Calculated properties

HfMoS6Ti in No. 146 by DFT-PBEsol (remark: doubtful: it includes the strain energy of another functional's geometry) → heat of formation -1.22 eV/atom
Ti2CoAl3 in Cmmm by SOGGA11 → V/N 15.4 Å3/atom
NbSi4Ti in No. 22, -3.6% uniaxial strain along [010] by DFT-r2SCAN → maximum distance from Nb to its first-shell neighbors 2.729 Å, average lateral strain 0.317 %
Co2Pt in No. 63, -3.6% uniaxial strain along [100] by DFT-PBEsol → magnetic moment per atom 1.28 μB per atom